Calculated properties

Within HSE06, Sr substituting for Ba (site 3 of 3) in Ba5Pd2Sn (Fmmm) (1 in 20) is found to have a substitution energy of -0.05 eV. Hg substituting for B in CuBS2 (I-42d) (1 in 10) was studied in PET-OMat-S (machine-learned potential), where its substitution energy equals 1.63 eV.